Simulation summary

With DFT-PBE, we obtain for cubic BAs (F-43m) (-3% biaxial strain in the (001) plane) a mean electron mass of 0.29 m_e. Calculations on Lu2VAsO8 (I-4m2) with DFT (LDA) yield a mean electron mass of 1.98 m_e. With LDA (VWN), we obtain for BaMg<sub>2</sub>Sb<sub>2</sub> (barium magnesium antimonide) (P-3m1, #164) (at 3 GPa) a mean electron mass of 0.31 m_e. In experiments on BP (zincblende, F-43m) at ambient pressure, the electron mass is 0.67 m_e (300 K). With PBE+D3, we obtain for wurtzite boron monophosphide (at 8 GPa) a mean electron mass of 0.34 m_e. In the lab, unstrained ZnS (zincblende, F-43m) shows an electron mass of 0.3 m_e (298 K). Calculations on zinc-blende ZnS (+1.5% biaxial strain in the (001) plane) with WC yield a mean electron mass of 0.16 m_e. With DFT-PBEsol, we obtain for K4BeSb2 (R-3m) a mean electron mass of 0.25 m_e. Calculations on Sc<sub>2</sub>GaN<sub>3</sub> (scandium gallium nitride) (I4/mmm, #139) (on the lattice of Sc2AlN3) with TPSS yield a mean electron mass of 0.23 m_e. Calculations on 2H-SnS2 (P-3m1) (-0.5% biaxial strain in the (0001) plane) with DFT (LDA) yield a mean electron mass of 0.33 m_e. Calculations on Ga<sub>2</sub>AlN<sub>3</sub> (gallium aluminum nitride) (P3m1, #156) (+3% biaxial strain in the (0001) plane, other dimensions held) with DFT-PBE yield a mean electron mass of 0.16 m_e. Calculations on rock-salt magnesium selenide (Fm-3m, #225) with DFT-PBE yield a mean electron mass of 0.29 m_e. Calculations on ordered Ga<sub>0.75</sub>Al<sub>0.25</sub>N (I-42m, #121) with PBEsol+D3(BJ) yield a mean electron mass of 0.22 m_e. Calculations on LuAsO4 (I41/amd) (on the lattice of LuVO4) with DFT-PBEsol yield a mean electron mass of 0.40 m_e. With DFT-PBEsol, we obtain for rock-salt barium monoselenide a mean electron mass of 0.40 m_e. With DFT (LDA), we obtain for cubic barium difluoride a mean electron mass of 0.47 m_e. With DFT (LDA), we obtain for anti-CdCl2-type dicesium oxide (at 1.5 GPa) a mean electron mass of 0.32 m_e. Calculations on germanium carbide (GeC) (R-3m, #166) (+2.4% uniaxial strain along [0001]) with GFN1-xTB (tight binding) yield a mean electron mass of 0.13 m_e. With MS2, we obtain for cubic trisodium antimonide (Fm-3m, #225) (remark: doubtful) a mean electron mass of 0.10 m_e. With AM05, we obtain for B3 beryllium selenide (-2.25% biaxial strain in the (001) plane, other dimensions held) a mean electron mass of 0.34 m_e. Calculations on HgZnS2 (P63mc) with revTPSS yield a mean electron mass of 0.08 m_e. Calculations on ordered Sc<sub>0.5</sub>In<sub>0.5</sub>N (P-4m2, #115) (-0.5% biaxial strain in the (001) plane) with DFT-PBE yield a mean electron mass of 0.27 m_e. With DFT-PBE, we obtain for MgHgS2 (P-4m2) (+2% biaxial strain in the (001) plane) a mean electron mass of 0.15 m_e. Calculations on C<sub>2</sub>SiZr (P3m1, #156) with DFT-PBE yield a mean electron mass of 0.25 m_e. With optB86b-vdW, we obtain for Al<sub>2</sub>BP<sub>3</sub> (I-4m2, #119) (+1% uniaxial strain along [100]) a mean electron mass of 0.34 m_e. When CdSe (P63mc) is measured, the electron mass is 0.13 m_e (wurtzite, 300 K). With r2SCAN+rVV10, we obtain for hexagonal cadmium(II) selenide a mean electron mass of 0.10 m_e.